{"compound": "CH₂ on Cl/Rh(111) at an Cl precoverage of 6.0 atoms/nm²", "system": "periodic surface cell of 1.01 square nanometres", "method": "rev-vdW-DF2", "closest C(ads)–Rh(surf) contact [Å]": 1.99, "internal C-H bond length of the adsorbate [Å]": 1.10}